Computed values

glassy Ge27As22Te24Se27 (at.%)
functional: DFT-r2SCAN
remark: a learned potential made the glass
dielectric constant κ (static): 14.5